* cubic NiSi2 [Fm-3m], O at a vacancy trap on the Si sublattice, O with 1 Si and 2 Ni neighbors: r2SCAN minimum O-Si distance 1.63 angstrom, minimum O-Ni distance 2.04 angstrom, d(O–V_Si) with the vacancy at the nearest ideal Si site 1.16 angstrom